DFT results

β-Si3N4, Al–H complex (Al_Si–H_i), charge -1, spin 1/2, about Cs symmetry, nucleus: N with 3 Si at 1.73 to 1.75 Å, 2.46 Å from the atom with the most spin by hybrid DFT (HSE06) (remark: this charge is never the stable one) => p contribution to the site's PAW-sphere spin magnetisation 0.029 electrons